DFT results

Mg₄Rh₅In (space group P4/mmm) was studied in r2SCAN, where its number of 4d electrons per rhodium atom in filled states equals 8.8, its occupied Rh 4d band centre relative to EF equals -1.80 eV, its number of 5s electrons per indium atom in filled states equals 1.0, its occupied In 5s band centre relative to EF equals -6.39 eV, its number of 5p electrons per indium atom in filled states equals 2.1 and its occupied In 5p band centre relative to EF equals -3.63 eV.

Within r2SCAN, Sr₂RhAu₃Sn₄ (space group P4̄m2) is found to have a number of 5p electrons per tin atom in filled states of 3.1 and an occupied Sn 5p band centre relative to EF of -3.11 eV.

C₁₄H₁₄INO (space group P2₁) was studied in r2SCAN+rVV10, where its number of 2p electrons per carbon atom in filled states equals 2.8, its normalized first moment of the occupied C 2p projected density of states about the VBM equals -5.11 eV, its number of 1s electrons per hydrogen atom in filled states equals 0.7, its normalized first moment of the occupied H 1s projected density of states about the VBM equals -5.89 eV, its number of 2p electrons per oxygen atom in filled states equals 4.6 and its normalized first moment of the occupied O 2p projected density of states about the VBM equals -4.45 eV.

Within r2SCAN+rVV10, RbInThBr₆ (space group P3̄1c) is found to have a number of 4p electrons per rubidium atom in filled states of 6.0, a normalized first moment of the occupied Rb 4p projected density of states about the VBM of -9.95 eV, a number of 5s electrons per indium atom in filled states of 2.0, a normalized first moment of the occupied In 5s projected density of states about the VBM of -1.84 eV, a number of 5p electrons per indium atom in filled states of 0.8 and a number of 6d electrons per thorium atom in filled states of 2.1.

Within r2SCAN, Mg2Cu3Zn (space group R-3m) is found to have a number of 3d electrons per copper atom in filled states of 9.8, an occupied Cu 3d band centre relative to EF of -3.19 eV, a number of 3d electrons per zinc atom in filled states of 10 and an occupied Zn 3d band centre relative to EF of -7.57 eV.

Within r2SCAN, LaFe2Si (space group R-3m) is found to have a number of 3p electrons per silicon atom in filled states of 3.2 and an occupied Si 3p band centre relative to EF of -3.35 eV.

Within r2SCAN+rVV10, Ba₂Pd₅Sb₄ (space group Fmmm) is found to have a number of 5p electrons per barium atom in filled states of 6.0, an occupied Ba 5p band centre relative to EF of -13.93 eV, a number of 4d electrons per palladium atom in filled states of 9.4, an occupied Pd 4d band centre relative to EF of -3.22 eV, a number of 5s electrons per antimony atom in filled states of 1.6 and an occupied Sb 5s band centre relative to EF of -9.87 eV.

NH₄BH₄ (space group Pma2) was studied in r2SCAN+rVV10, where its number of 2p electrons per nitrogen atom in filled states equals 4.2, its normalized first moment of the occupied N 2p projected density of states about the VBM equals -7.63 eV, its number of 1s electrons per hydrogen atom in filled states equals 0.7, its normalized first moment of the occupied H 1s projected density of states about the VBM equals -4.04 eV, its number of 2p electrons per boron atom in filled states equals 2.9 and its normalized first moment of the occupied B 2p projected density of states about the VBM equals -1.05 eV.